Simulation summary

Sn2Si3Ge3 (space group Pm, monoclinic); HSE06; calculated electronic band gap 0.50 eV